Computed values

[r2SCAN+rVV10] isolated slab with 8 metal-atom layers built from bulk P42/nmc ZrO2 in the (100) orientation, 1 oxygen per 37 Å² of each face exchanged for 2 chlorine apiece, indices for lattice parameters 3.6, 3.6 and 5.2 Å (remark: the same calculation in HSE06 missed its lab check; the k-mesh can miss a band edge): E_vac − E_VBM(bulk) averaged over both surfaces = 8.99 eV
[harmonic transition-state theory on rev-vdW-DF2] reaction CH3NC(CH3)NCH* + O* → CH3NC(CH3)NC* + OH* on the Ni(111) surface (remark: this method missed its lab check on barriers): base-10 logarithm of the per-site forward rate constant in s⁻¹ at 200 °C and unit coverages = 0.0, base-10 logarithm of the per-site forward rate constant in s⁻¹ at 300 °C and unit coverages = 2.4, base-10 logarithm of the per-site forward rate constant in s⁻¹ at 400 °C and unit coverages = 4.0, log10 k_b (s⁻¹ per site, unit coverages) at 300 °C = 0.6